Simulation summary

As measured, AgGaO2 (β, cristobalite type) has a band gap of 2.18 eV. When 2H-AgGaO2 is calculated with GW (G0W0 from PBEsol), the calculated electronic band gap is 1.65 eV.

When ZrTi2N3 (space group I4/mmm, tetragonal) is calculated with r²SCAN, the average volume per atom is 10.5 Å³/atom.

When CuAu-ordered GaAlAs2 (space group P-4m2, tetragonal) (+1.5% strain applied along the [100] axis) is calculated with LDA, the average volume per atom is 22.3 Å³/atom.

We ran PBE+D3(BJ) on TaNbW2S8 (space group P1, triclinic) (under biaxial strain of -3% in the (100) plane) (remark: doubtful: it relaxed to a cell whose proportions differ from the given one's by over 8%) and found that its average volume per atom is 17.2 Å³/atom.

When a two-dimensional (2D) nanosheet of Ge2SeTe (-2% in-plane uniaxial strain perpendicular to the shortest lattice vector) is calculated with LDA, the average electron effective mass is 0.15 m_e.

We ran LDA on AuCrC2O6 (space group R-3, rhombohedral) and found that its density is 6.013 g cm⁻³, its mean NN distance is 1.467 angstrom, its lattice parameter a is 4.691 angstrom, its c-axis length is 16.04 angstrom and its average Cr-site bond length (6 nearest neighbors) is 1.949 angstrom.

We ran GGA-PBEsol on TiTaC2 (space group Pmmn) (+2.4% uniaxial strain along [100]) and found that its calculated electronic band gap is 0.00 eV.

When a two-dimensional (2D) nanosheet of GeBiSbTe4 (biaxial in-plane strain ε = +4.8%) is calculated with GGA-PBE, the mean NN distance is 3.038 angstrom, the geometric thickness (center to center of the outermost atoms) is 10.78 angstrom, the smallest first-neighbour distance of germanium is 2.889 angstrom and the longest Ge–neighbour distance in the first coordination sphere is 2.928 angstrom.